trigonal MoVSSeTe2 (P3m1), under 1.5 GPa pressure / SCAN / density of states within about 0.4 eV of the Fermi level: 0.205 states/eV per atom / spin polarisation near the Fermi level: -28.41 % / largest spin moment on one atom: 0.981 μB
orthorhombic Li2K4AsP (Amm2), (001) in-plane biaxial strain of +3% / DFT (PBE) / volume: 31.0 Å³/atom